## thallium cerium fluoride (Tl₃CeF₇) (Cm, No. 8)
r²SCAN results
mean Bader charge (Tl): 0.89 e
mean Bader charge (Ce): 2.62 e
mean Bader charge (F): -0.76 e